Calculated properties

formula  symmetry  method  result
Pb2RuSrO6  R-3  SevenNet-l3i5 (machine-learned potential)  modulus of rigidity (Hill average) 30.43 GPa; Young's modulus (Voigt–Reuss–Hill average) 81.26 GPa; elastic constant C11 130.9 GPa; elastic constant C12 79.45 GPa; elastic constant C13 51.40 GPa; elastic constant C33 120.3 GPa
Zr4As3PTe2Se2  P1  MACE-MPA-0 (machine-learned potential)  modulus of rigidity (Hill average) 45.14 GPa; Young's modulus (Voigt–Reuss–Hill average) 112.0 GPa; highest Γ-point phonon frequency of the simulation cell 233.5 cm^-1; Zr2As2TeSe–Zr2P2TeSe mixing energy (Imm2 endmembers as reference) 4.579 meV/atom; ν_VRH 0.240; polycrystalline P-wave velocity 4.487 km/s
AgBa2O4  I4/mmm  SevenNet-l3i5 (machine-learned potential)  modulus of rigidity (Hill average) 35.79 GPa; Young's modulus (Voigt–Reuss–Hill average) 92.74 GPa; elastic constant C11 141.5 GPa; elastic constant C12 51.65 GPa; elastic constant C13 43.48 GPa; elastic constant C33 122.7 GPa
Co2Sc3Mg  P4/mmm  PET-OMat-S (machine-learned potential)  modulus of rigidity (Hill average) 37.08 GPa; Young's modulus (Voigt–Reuss–Hill average) 94.73 GPa; elastic constant C11 142.9 GPa; elastic constant C12 42.86 GPa; elastic constant C13 52.00 GPa; elastic constant C33 79.65 GPa
HfZr3Zn4  Im-3m  MACE-MPA-0 (machine-learned potential)  modulus of rigidity (Hill average) 48.59 GPa; Young's modulus (Voigt–Reuss–Hill average) 126.4 GPa; ν_VRH 0.301; polycrystalline P-wave velocity 4.602 km/s; speed of sound (shear waves, polycrystal) 2.457 km/s; Debye temperature Θ_D from the average sound velocity 309.5 K
ordered ZnS0.2Se0.8  I-4  Stillinger-Weber (force field)  modulus of rigidity (Hill average) 30.35 GPa; Young's modulus (Voigt–Reuss–Hill average) 79.89 GPa; elastic constant C11 109.1 GPa; elastic constant C12 52.59 GPa; elastic constant C13 55.84 GPa; elastic constant C33 104.5 GPa
NiAsS  Pmn21  SevenNet-l3i5 (machine-learned potential)  modulus of rigidity (Hill average) 32.85 GPa; Young's modulus (Voigt–Reuss–Hill average) 88.50 GPa; ν_VRH 0.347; polycrystalline P-wave velocity 4.936 km/s; speed of sound (shear waves, polycrystal) 2.389 km/s; Debye temperature Θ_D from the average sound velocity 317.7 K
Ni2SnSb  P-6m2  PET-OMat-S (machine-learned potential)  modulus of rigidity (Hill average) 45.83 GPa; Young's modulus (Voigt–Reuss–Hill average) 121.1 GPa; elastic constant C11 157.5 GPa; elastic constant C12 98.08 GPa; elastic constant C13 82.25 GPa; elastic constant C33 177.8 GPa